When the Cd$_{0.0625}$Mg$_{0.9375}$Te/CdTe heterojunction, pseudomorphic on CdTe(001) is calculated with HSE06 + spin-orbit coupling, the conduction band lineup (second layer measured from the first layer) is -0.890 eV, the valence band lineup (first layer measured from the second layer) is -0.610 eV, the theoretical energy gap of the first layer is 2.767 eV and the theoretical energy gap of the second layer is 1.266 eV.